Calculated properties

| Compound | Symmetry | System | Functional | Remark | Result |
|---|---|---|---|---|---|
| CaZnC2N4 | #166 | (1,1) superlattice | PBEsol | - | elastic tensor component C44 6.96 GPa; Voigt-Reuss-Hill Poisson ratio ν_VRH 0.420; speed of sound (longitudinal, polycrystalline) 6.060 km s⁻¹; speed of sound (shear waves, polycrystal) 2.249 km s⁻¹; elastic Debye temperature θD 329.6 K |
| LuRhH6 | #166 | at the lattice parameters of LaRhH6 | PBEsol+DMFT | - | largest long-lived d-shell local moment in the paramagnetic state 0.000 μB; max. instantaneous d moment 1.128 μB |
| WMo2Pt | #40 | - | PBEsol | - | theoretical band gap 0.00 eV |
| AlB3N4 | P-43m | +3% uniaxial strain along [111] | PBEsol | - | frequency of the lowest Γ-point optical mode (negative values denote imaginary frequencies) 449.3 cm^-1; average κL at 300 K 101.9 W/mK; phonon thermal conductivity κph in the plane normal to c at 300 K 106.9 W/mK; κL,c(300 K) 91.94 W/mK; average lattice thermal conductivity of the isotopically pure crystal at 300 K 106.5 W/mK |
| AgInCl4 | #82 | under 6 GPa pressure | LDA | - | volume per atom 20.9 Å³ per atom |
| PbGe2SeTe2 | #156 | - | r2SCAN50 | doubtful: the k-mesh, or the interpolation on it, may be too coarse | theoretical band gap 2.20 eV |
| MgGa2SiSb4 | I-42m | - | PET-OMat-S+D3(BJ) (machine-learned potential) | - | shear modulus (VRH average) 25.41 GPa; Young's modulus (Voigt–Reuss–Hill average) 64.87 GPa; elastic tensor component C11 72.34 GPa; elastic tensor component C12 37.33 GPa; elastic tensor component C13 36.83 GPa; elastic tensor component C33 68.39 GPa |
| CaY2SnO6 | #146 | biaxially strained by +1.5% in the (10-10) plane | MACE-MPA-0 (machine-learned potential) | - | frequency of the lowest Γ-point optical mode (negative values denote imaginary frequencies) 134.3 cm^-1 |
| Rb2PdF2Br2 | #25 | - | optB88-vdW | - | CBM effective mass 1.07 m₀ |
| Ir3Au | #166 | - | r2SCAN | without LO-TO splitting | highest-frequency Γ mode without LO–TO splitting 201 cm^-1 |
| TiPt4Al | #65 | - | PBEsol | - | elastic Debye temperature θD 284.3 K |
| YSH | P63/mmc | +2% biaxial strain in the (11-20) plane | vdW-DF-cx | - | frequency of the lowest Γ-point optical mode (negative values denote imaginary frequencies) 121.0 cm^-1 |
| Pb2Sn2SeTe3 | #166 | - | MACE-MPA-0 (machine-learned potential) | - | ΔHf -0.39 eV atom⁻¹ |
| SrRhSi | P4/nmm | on the lattice of SrCoSi | PBEsol | without LO-TO splitting | highest-frequency Γ mode without LO–TO splitting 391 cm^-1 |
| PdGe | R-3m | - | AM05 | - | ΔHf -0.30 eV atom⁻¹ |
| Zn2SnPbSb4 | I-4 | at 6 GPa | PET-OMat-S (machine-learned potential) | - | volume per atom 29.8 Å³ per atom |